Computed values

Q: What does Boltzmann equation in r2SCAN+rVV10 give for ordered Cd0.2Zn0.8Te [P3m1]?
A: The off-diagonal fraction κOD/κL at 300 K (BTE, r2SCAN) is 3.00 %, the highest-to-lowest directional ratio of lattice thermal conductivity κl at 300 K obtained by solving the BTE with r2SCAN force constants is 1.75, the κ_lat along the lowest-conductivity axis (T = 300 K, BTE, r²SCAN) is 3.95 W m⁻¹ K⁻¹, the ⟨Γ/ω⟩ (phonon BTE, r2SCAN, 300 K) is 1.30 % and the directionally averaged lattice thermal conductivity κL at 300 K from the r2SCAN phonon BTE is 5.92 W m⁻¹ K⁻¹.

Task: estimate the r2SCAN meta-GGA result for Tm2Fe17C3 [R-3m].
Answer: ΔEf -0.07 eV/atom

Q: What does r2SCAN meta-GGA give for ordered Cd0.75Zn0.25Se [P-43m]?
A: The cell volume per atom is 27.2 Å^3/atom.

Q: What does r2SCAN meta-GGA give for the ZrTiPd(213) surface [Amm2]?
A: The surface energy per unit area is 1.81 J/m².

Q: What does r2SCAN+rVV10 give for La2SnTe [C2/c]?
A: The calculated density is 6.24 g/cm^3, the decomposition energy ΔEd (compound minus competing phases) is 11 meV per atom, the cohesive energy of the solid is 5.04 eV/atom and the density of states at the Fermi level is 0.17 per eV per atom.

Q: What does r2SCAN+rVV10 give for Sc2S3 [R-3]?
A: The calculated density is 2.89 g/cm^3, the decomposition energy ΔEd (compound minus competing phases) is 74 meV per atom and the cohesive energy of the solid is 5.67 eV/atom.
Experiment gives Sc2S3 (Fddd) a cohesive energy of 5.71 eV per atom (heats of formation). Experiment gives Sc2S3 (orthorhombic, Fddd) a density of 2.91 g/cm³ (298 K).

Q: What does r2SCAN meta-GGA give for the (118) surface of MgPt7Ge2 [I4/mmm]?
A: The workfunction is 5.10 eV.

Task: estimate the r2SCAN+rVV10 result for Zn2Sn2SbAs3 [C2].
Answer: calculated density 5.61 g/cm^3, decomposition energy ΔEd (compound minus competing phases) 14 meV per atom and cohesive energy of the solid 2.96 eV/atom

Q: What does r2SCAN, from the optical spectrum give for Nb2GaC MAX phase?
A: The plasma frequency of the conduction electrons is 4.57 eV.

Task: estimate the r2SCAN+rVV10 result for La3CuN3 [P4/mmm].
Answer: cell volume per atom 17.6 Å^3/atom

Task: estimate the r2SCAN+rVV10 result for the ordered Ag2Te0.5Se2.5(10-1) surface [Pm].
Answer: surface energy per unit area 0.44 J/m²

Q: What does r2SCAN+rVV10 give for NaFeAlH6 [P312]?
A: The cell volume per atom is 8.7 Å^3/atom.

Task: estimate the r2SCAN meta-GGA result for the Zr6NiGa2(10-10) surface [P-62m].
Answer: surface energy per unit area 1.88 J/m²

Task: estimate the r2SCAN meta-GGA result for Mg5VO6 [C2/m].
Answer: cell volume per atom 9.4 Å^3/atom

Q: What does r2SCAN with the coupling to phonons give for ZrTi2Ga4 [I4/mmm]?
A: The electronic heat capacity coefficient calculated with r2SCAN, after any correction for spin-orbit interaction is 14.25 mJ/(mol K²).

Q: What does full matrix elements in PBEsol, on HSE06's bands give for CdBeS2 [I-42d] (carriers: electrons)?
A: The electron mobility μe (full matrix elements) is 230 cm2/V·s.